* Gd2O2Te [I4/mmm]: DFT (r2SCAN) maximum phonon frequency 573 cm^-1, highest long-wavelength LO phonon frequency ωLO 532 cm^-1, mean phonon frequency 234 cm^-1, ΘD from the first moment of the phonon DOS 448 K, widest gap in the phonon density of states 116 cm^-1, zero-point vibrational energy 43.5 meV atom⁻¹
* DyNi4As2 [P42/mnm]: DFT (r2SCAN) resistivity at 300 K with current parallel to a 56 μΩ·cm, resistivity ρc at T = 300 K 25 μΩ·cm